DFT results

According to PBEsol on HSE06 geometries, an O–vacancy defect pair (O_C–V_Si) in zinc-blende SiC (3C polytype, charge +1, spin 3/2, about C3v symmetry, nucleus: C with 4 Si at 1.88 to 1.89 Å, 2.92 Å from the atom with the most spin, mean of 6 alike) (remark: a state with opposed spins is lower; not HSE06's ground state) has an isotropic ¹³C hyperfine coupling a of 4.91 MHz, an axial ¹³C hyperfine coupling b (A∥ = a + 2b) of 1.73 MHz and a net spin on the atom (in its Voronoi cell) of 0.048 electrons.